First-principles data

Formula & Space group & System & Functional & Result \\
\hline
NiPt5Cu4Ga2 & C2/m & at 12 GPa & DFT (r2SCAN) & density of electronic states g(E) within roughly 0.4 eV on either side of the Fermi level 0.378 states/eV per atom \\
Ta5W & P-1 & - & DFT-PBEsol & density of electronic states g(E) within roughly 0.4 eV on either side of the Fermi level 1.111 states/eV per atom; largest normal-mode wavenumber at the simulation cell's Brillouin-zone center 175.4 cm^-1 \\